Simulation summary

We ran r2SCAN with HSE06 band edges on the interface between Os and CdS(10$\bar{1}$0) (remark: this method failed a lab check: a barrier's change between two contacts on one III–V crystal; this method failed a lab check: a barrier's change between two nitrides or other such compounds on Si or Ge) and found that its E$_{c}$ − E$_{F}$ at the interface is 0.00198 eV and its E$_{F}$ − E$_{v}$ at the interface is 2.16 eV. In experiments on Os on CdS, the Schottky barrier for electrons is 0.53 eV (300 K, n-type, highest reported value).

We ran r2SCAN+rVV10 with HSE06 band edges on a P4/mbm Hf$_{3}$Ge$_{2}$(111)/F$\bar{4}$3m InSb(110) stack (remark: this method failed a lab check: a barrier's change between two metals on one substrate) and found that its E$_{c}$ − E$_{F}$ at the interface is -0.0653 eV and its E$_{F}$ − E$_{v}$ at the interface is 0.154 eV.

We ran r2SCAN+rVV10 with HSE06 band edges on a Fm$\bar{3}$m Al(100)/P6$_{3}$/mmc SrCuAs(10$\bar{1}$0) stack (remark: this method failed a lab check: a barrier's change between two metals on one substrate) and found that its E$_{c}$ − E$_{F}$ at the interface is 0.623 eV and its E$_{F}$ − E$_{v}$ at the interface is -0.0984 eV.

We ran r2SCAN+rVV10 with HSE06 band edges on Fm-3m Ni(111) on P63/mmc WS2(0001) (remark: this method failed a lab check: a barrier's change between two metals on one substrate) and found that its E$_{c}$ − E$_{F}$ at the interface is 0.759 eV and its E$_{F}$ − E$_{v}$ at the interface is 0.745 eV.